Formula & Case & Method & Remark & Initial-state part of BE(Hf 4f7/2) − BE(4f7/2 of Hf bonded to 4 Cl in HfCl$_{4}$ gas) [eV] \\
\hline
β-Si$_{3}$N$_{4}$(0001) surface with 6.0 NH$_{2}$ and 6.0 NH groups per nm² & Hf atom (in Cl3Hf; bonded to 3 Cl, and to 4 N of the surface) of the adsorbed product of the step N-H* + HfCl4 → N-HfCl3* + HCl, 0.67 nm⁻² coverage & r2SCAN ΔSCF on r2SCAN+rVV10 geometries & not checked against measurements; the product may have lower forms; less sure for a transition metal in a compound & -2.48 \\